Calculated properties

| formula | symmetry | system | functional | remark | result |
|---|---|---|---|---|---|
| interstitial Rh in amorphous HfSiO₄ | - | charge state q = 0, lowest-energy site per supercell, averaged over supercells | r²SCAN | not checked against measurements; a learned potential made the glass | incorporation energy with respect to bulk Rh 2.53 eV; dissolution energy with respect to a free Rh atom -2.88 eV |
| clean α-Al₂O₃(0001) surface | - | surface O atom (bonded to 3 Al, and to Hf of the adsorbate; 0.2 Å below the adsorbate-free surface's top heavy atom; one of 2 alike) beside the adsorbed product of the step HfCl4 → HfCl3* + Cl*, coverage 0.73 × 10¹⁴ cm⁻² | r²SCAN on r²SCAN+rVV10 geometries | the product may have lower forms | ground-state Bader charge of O -1.57 e; O Bader charge (core-hole state, incl. hole charge) -0.93 e; spread of the O 1s initial-state shifts across like atoms (highest minus lowest) 0.21 eV |
| one N atom replacing one O atom in amorphous In-Zn oxide (In:Zn atomic ratio 5:1) | - | at an O site originally bonded to Zn at 2.04 Å, In at 2.27 Å, In at 2.32 Å, In at 2.43 Å, In at 2.53 Å | DD-PBE0 | a learned potential made the glass; not checked against measurements, and a related check on crystals missed; one site in one model | Ec − ε(+1/-1) 0.59 eV; ε(+1/-1) − Ev 1.94 eV |
| Ni₅Al₃ | Cmmm | jump of one host Al atom into a neighboring Al vacancy, 2b-to-4j atomic jump on the aluminum sublattice, length 2.78 Å, vector (0, -0.28, 0.5) in units of the cell vectors, axes chosen so that a < b | r²SCAN | not checked against measurements | activation barrier for the jump 1.15 eV; reverse migration barrier 1.54 eV |